* a-InGaZnO (In:Ga:Zn = 2:3:1), O atom (neighbours Ga at 1.90 Å (which has 4 O), Zn at 2.03 Å (4 O), In at 2.08 Å (4 O), In at 2.41 Å (5 O); 2.58 Å from the defect) at an O vacancy (charge +2; the missing O was bonded to 4 In; nearest metals In at 2.0 Å, In at 2.3 Å, In at 2.3 Å, In at 2.4 Å and Ga at 3.8 Å): LAK on r2SCAN geometries (remark: such values missed their lab check; a learned potential made the glass; includes a lasting rearrangement of the glass) quadrupole coupling C_Q of ¹⁷O -3.43 MHz, field-gradient asymmetry η 0.59
* amorphous gallium zinc oxide with an atomic Ga:Zn ratio of 5:1, O atom (bonded to 2 Ga and 1 Zn; to 3 Ga and 1 Zn without the defect; 2.38 Å from the defect) at an O vacancy (charge +2; the missing O was bonded to 3 Ga; nearest metals Ga at 2.2 Å, Ga at 2.4 Å, Ga at 2.5 Å, Ga at 2.5 Å and Ga at 2.8 Å): LAK on r2SCAN geometries (remark: such values missed their lab check; a learned potential made the glass; includes a lasting rearrangement of the glass; the sign means little, as η is near 1) quadrupole coupling C_Q of ¹⁷O -4.64 MHz
* amorphous indium gallium oxide with an atomic In:Ga ratio of 1:2, O atom (bonded to 3 In and 1 Ga; 3.05 Å from the defect) at interstitial H (charge +1; as a hydroxyl; nearest metals In at 2.5 Å, In at 2.5 Å, In at 2.7 Å, Ga at 2.7 Å and Ga at 2.7 Å): r2SCAN (remark: such values missed their lab check; a learned potential made the glass) quadrupole coupling C_Q of ¹⁷O -2.44 MHz, field-gradient asymmetry η 0.67
* a-InGaZnO (In:Ga:Zn = 1:4:1), O atom (bonded to 1 In and 2 Ga; 2.63 Å from the defect) at an O vacancy holding one H (charge -1; as H on metal; the missing O was bonded to 1 In, 1 Ga and 1 Zn; nearest metals Ga at 1.5 Å, In at 1.8 Å, Zn at 2.3 Å, In at 3.4 Å and Ga at 3.6 Å): r2SCAN (remark: such values missed their lab check; a learned potential made the glass; metals trap two of the electrons, and in HSE06 such forms are almost never as stable as charge +1) quadrupole coupling C_Q of ¹⁷O 4.67 MHz, field-gradient asymmetry η 0.38
* a-InGaZnO (In:Ga:Zn = 2:1:3), O atom (bonded to 1 In, 1 Ga and 1 Zn; 3.79 Å from the defect) (the lower in coupling of 2 such) at interstitial H (charge +1; as a hydroxyl; nearest metals Zn at 2.5 Å, Zn at 2.5 Å, Zn at 2.6 Å, In at 2.7 Å and In at 3.2 Å): r2SCAN (remark: such values missed their lab check; a learned potential made the glass; includes a lasting rearrangement of the glass) quadrupole coupling C_Q of ¹⁷O 4.80 MHz, field-gradient asymmetry η 0.34
* a-InGaZnO (In:Ga:Zn = 2:1:2), O atom (bonded to 2 Ga and 1 Zn; 3.03 Å from the defect) at interstitial H (charge -1; as a hydroxyl; nearest metals Ga at 2.3 Å, Ga at 2.5 Å, Ga at 2.6 Å, Zn at 2.6 Å and In at 2.6 Å): LAK on r2SCAN geometries (remark: such values missed their lab check; a learned potential made the glass; metals trap two of the electrons, and in HSE06 such forms are almost never as stable as charge +1; includes a lasting rearrangement of the glass) quadrupole coupling C_Q of ¹⁷O 5.08 MHz
* amorphous gallium zinc oxide with an atomic Ga:Zn ratio of 2:1, O atom (bonded to 2 Ga and 1 Zn; 3.23 Å from the defect) at an O vacancy (charge 0; the missing O was bonded to 2 Ga and 1 Zn; nearest metals Zn at 1.5 Å, Ga at 1.6 Å, Ga at 1.8 Å, Ga at 3.1 Å and Ga at 3.3 Å): HSE06 on r2SCAN geometries (remark: such values missed their lab check; a learned potential made the glass) quadrupole coupling C_Q of ¹⁷O 5.26 MHz
* a-InGaZnO (In:Ga:Zn = 1:2:1), O atom (bonded to 1 In and 2 Ga; 3.35 Å from the defect) at an O vacancy (charge 0; the missing O was bonded to 2 Ga and 2 Zn; nearest metals Ga at 1.3 Å, Zn at 1.8 Å, Zn at 2.0 Å, Ga at 2.4 Å and Ga at 3.2 Å): LAK on r2SCAN geometries (remark: such values missed their lab check; a learned potential made the glass; includes a lasting rearrangement of the glass; the sign means little, as η is near 1) quadrupole coupling C_Q of ¹⁷O -3.15 MHz
* amorphous indium zinc oxide with an atomic In:Zn ratio of 1:5, O atom (bonded to 3 Zn; to 1 In and 3 Zn without the defect; 2.67 Å from the defect) at interstitial H (charge +1; as a hydroxyl; nearest metals Zn at 2.4 Å, Zn at 2.4 Å, Zn at 2.5 Å, Zn at 2.6 Å and Zn at 2.7 Å): LAK on r2SCAN geometries (remark: such values missed their lab check; a learned potential made the glass; includes a lasting rearrangement of the glass) quadrupole coupling C_Q of ¹⁷O 4.08 MHz
* a-InGaZnO (In:Ga:Zn = 1:3:6), O atom (bonded to 1 Ga and 3 Zn; 2.73 Å from the defect) at an O vacancy holding one H (charge +1; as H on metal; the missing O was bonded to 1 Ga and 2 Zn; nearest metals Zn at 1.8 Å, Ga at 1.8 Å, Ga at 2.8 Å, Zn at 2.9 Å and Zn at 3.4 Å): LAK on r2SCAN geometries (remark: such values missed their lab check; a learned potential made the glass; the sign means little, as η is near 1) quadrupole coupling C_Q of ¹⁷O 2.09 MHz
* amorphous indium gallium oxide with an atomic In:Ga ratio of 1:1, O atom (bonded to 1 In and 3 Ga; to 3 Ga without the defect; 3.34 Å from the defect) at an O vacancy with one H 3.3 Å away (charge -1; as H on metal; the missing O was bonded to 1 In and 2 Ga; the metals nearest to the vacant site are In at 1.5 Å, Ga at 1.7 Å, Ga at 2.7 Å, Ga at 3.5 Å and In at 3.7 Å): r2SCAN (remark: such values missed their lab check; a learned potential made the glass; metals trap two of the electrons, and in HSE06 such forms are almost never as stable as charge +1) quadrupole coupling C_Q of ¹⁷O 2.09 MHz, field-gradient asymmetry η 0.56
* amorphous In-Ga-Zn oxide (In:Ga:Zn = 1:1:2), O atom (bonded to 1 In and 3 Zn; 3.11 Å from the defect) at an O vacancy holding two H (charge +2; as one H on metal and a hydroxyl; the missing O was bonded to 1 In, 1 Ga and 2 Zn; nearest metals Zn at 2.0 Å, Zn at 2.0 Å, In at 2.2 Å, Ga at 2.4 Å and Zn at 3.4 Å): HSE06 on r2SCAN geometries (remark: such values missed their lab check; a learned potential made the glass) quadrupole coupling C_Q of ¹⁷O 4.35 MHz
* amorphous gallium zinc oxide with an atomic Ga:Zn ratio of 1:1, O atom (bonded to 1 Ga and 3 Zn; 3.62 Å from the defect) at interstitial H (charge -1; as a hydroxyl; nearest metals Ga at 2.5 Å, Zn at 2.6 Å, Zn at 2.8 Å, Zn at 2.8 Å and Ga at 3.1 Å): HSE06 on r2SCAN geometries (remark: such values missed their lab check; a learned potential made the glass; metals trap two of the electrons; includes a lasting rearrangement of the glass) quadrupole coupling C_Q of ¹⁷O 2.99 MHz
* amorphous In-Zn oxide (In:Zn = 2:1), O atom (bonded to 2 In and 2 Zn; 3.13 Å from the defect) at an O vacancy holding one H (charge +1; as H on metal; the missing O was bonded to 3 In and 1 Zn; nearest metals In at 2.1 Å, Zn at 2.4 Å, In at 2.6 Å, In at 2.7 Å and In at 3.0 Å): LAK on r2SCAN geometries (remark: such values missed their lab check; a learned potential made the glass; includes a lasting rearrangement of the glass) quadrupole coupling C_Q of ¹⁷O 2.68 MHz
* non-crystalline Ga2O3, O atom (bonded to 3 Ga; 3.02 Å from the defect) at interstitial H (charge -1; as H on metal; nearest metals Ga at 1.6 Å, Ga at 1.8 Å, Ga at 3.3 Å, Ga at 3.3 Å and Ga at 3.4 Å): LAK on r2SCAN geometries (remark: such values missed their lab check; a learned potential made the glass; usually not the lowest form at this charge) quadrupole coupling C_Q of ¹⁷O 5.33 MHz
* a-InGaZnO (In:Ga:Zn = 1:3:2), O atom (bonded to 1 In, 1 Ga and 1 Zn; 3.25 Å from the defect) at interstitial H (charge -1; as a hydroxyl; nearest metals Zn at 2.7 Å, Ga at 2.7 Å, Ga at 2.9 Å, In at 2.9 Å and Ga at 3.2 Å): HSE06 on r2SCAN geometries (remark: such values missed their lab check; a learned potential made the glass; metals trap two of the electrons, and in HSE06 such forms are almost never as stable as charge +1) quadrupole coupling C_Q of ¹⁷O 5.27 MHz